Calculated properties

formula	space group	system	functional	remark	total spin magnetic moment of the cell [μ_B]	maximum spin magnetic moment on a single atom [μ_B]
parascandolaite (KMgF3)	-	Cu on the Mg site, 12.5% Cu substitution	LAK	-	1	0.811
InGa2Al2N5	Cm, No. 8	neutral Ga vacancy (site 2 of 2), supercell of 30 atoms	PBEsol	-	3	0.459
MnCoF4	Cmm2, No. 35	neutral antisite Mn on the Co sublattice, supercell of 24 atoms	PBE+U	-	2	4.693
GeSi11	P3m1, No. 156	Co on the Si site (site 3 of 11), on 1 of 33 sublattice sites	PBE+U	doubtful: the moment doesn't fit the electron count, so bands are partly filled on this k-mesh	1.238	0.943
GeSiN2O	Cm, No. 8	neutral N vacancy (next to 2 Ge and 1 Si), supercell of 30 atoms	r²SCAN	-	1	0.202
MgPbSn2O6	R3, No. 146	N on the O site (3-fold site), on 1 of 18 sublattice sites	r2SCAN+rVV10	-	1	0.302
wurtzite ZnS	-	Al on the Zn site, on 1 of 18 sublattice sites	r²SCAN	doubtful	0.495	0.016
tetragonal Zn2TiO4	-	Ga on the Zn site (4-fold site), on 1 of 8 sublattice sites	LDA+U	doubtful	1	0.436
Ge3SiO8	Pmmm, No. 47	Ga on the Ge site (site 1 of 3), on 1 of 9 sublattice sites	mBJ	doubtful: the moment doesn't fit the electron count, so bands are partly filled on this k-mesh	0.889	0.058
beta-MnO2	-	Sn on the Mn site, on 1 of 8 sublattice sites	HSE06	-	3	2.562
CsMnSb	P4/nmm	neutral Mn interstitial, 24-atom cell	PBEsol	-	3.013	3.818
Ga2SeS	P63mc, No. 186	Cl on the S site, 12.5% Cl doping, -1.5% biaxial strain in the (0001) plane	r2SCAN+D3(BJ)	doubtful: the moment doesn't fit the electron count, so bands are partly filled on this k-mesh	0.778	0.046
Ga3AlN4	P3m1, No. 156	Sn on the Al site (site 1 of 2), 16.7% Sn substitution	PBEsol	doubtful	0.360	0.074
Al2PAs	P-4m2, No. 115	neutral As vacancy (site 2 of 2), supercell of 24 atoms	PBEsol	doubtful	0.334	0.026
NbBr4	C2/m	Te substituting for Br (site 3 of 3), 4.17% Te	rev-vdW-DF2	-	0.998	0.642
RbBr	P4/mmm, No. 123	Se on the Br site, 12.5% Se doping, +1% biaxial strain in the (001) plane	LDA	-	1	0.448
Ga6PAs5	P3m1	neutral As vacancy (site 1 of 5), 36-atom cell	PBE+D3(BJ)	doubtful	0.243	0.022
In3PAs2	I-4m2, No. 119	neutral As vacancy, -1.5% biaxial strain in the (001) plane, 30-atom supercell	PBEsol	doubtful	0.306	0.017
Pb2F2ClBr	P4mm, No. 99	neutral antisite Pb on the Br sublattice, supercell of 24 atoms	PBE	-	1	0.585
KVH3	Pm-3m	Mo substituting for V, 1 in 8	PBEsol	-	1	2.465
MgCdSnSiO6	R3, No. 146	Au on the Mg site, on 1 of 4 sublattice sites	r²SCAN	-	1	0.461
Li2AgCl3	Immm	neutral Cl interstitial, 30-atom cell	PBEsol	doubtful	0.979	0.127
SrSe	I4/mmm, No. 139	neutral H at an interstitial site, +3% biaxial strain in the (001) plane, 32-atom supercell	PBEsol	-	1	0.133
LiF	Fm-3m, No. 225	S on the F site, on 1 of 27 sublattice sites	PBE	-	1	0.470